Task: estimate the r2SCAN with the coupling to phonons result for cubic Ta4BaNa3O12 (Im-3, cubic).
Answer: Sommerfeld coefficient γ in r2SCAN 8.51 mJ/(mol K²)

Task: estimate the r2SCAN with the coupling to phonons result for Ra4Pt5Cd (C2/m).
Answer: Sommerfeld coefficient γ in r2SCAN 5.15 mJ/(mol K²)

Q: What does r2SCAN with the coupling to phonons give for orthorhombic Tm3S4 (Cmmm, orthorhombic)?
A: The Sommerfeld coefficient γ in r2SCAN is 4.38 mJ/(mol K²).

Q: What does r2SCAN with the coupling to phonons give for rhombohedral Nb8Zr (R-3, rhombohedral)?
A: The Sommerfeld coefficient γ in r2SCAN is 104.36 mJ/(mol K²).

Q: What does r2SCAN with the coupling to phonons give for cubic Ga7Pt3 (Im-3m, cubic)?
A: The Sommerfeld coefficient γ in r2SCAN is 6.79 mJ/(mol K²).

Q: What does r2SCAN with the coupling to phonons give for tetragonal Zr2PbO2 (I4/mmm, tetragonal)?
A: The Sommerfeld coefficient γ in r2SCAN is 9.63 mJ/(mol K²).

Q: What does r2SCAN with the coupling to phonons give for orthorhombic PtIrW (Imm2, orthorhombic)?
A: The Sommerfeld coefficient γ in r2SCAN is 5.43 mJ/(mol K²).

Task: estimate the r2SCAN with the coupling to phonons result for ScZr6NbN8 (Fm-3m).
Answer: Sommerfeld coefficient γ in r2SCAN 25.54 mJ/(mol K²)